Simulation summary

The (0001) surface of PbPa2O6 in P-31m, #162 was studied in r2SCAN, where its valence band maximum below the vacuum level equals 6.06 eV.